Task: estimate the r²SCAN result for substitutional Pb solute at the (221)[1-10] Σ9 symmetric tilt grain boundary of fcc Al (Pb boundary coverage Γ = 1/(0.48 nm²), extension normal to the boundary at 0 K with the in-plane lattice clamped, bicrystal with 80 sites, least width 5.6 Å and 14 Å between adjacent boundaries) (remark: not checked against measurements).
Answer: last normal stress before it first gives way 1.5 GPa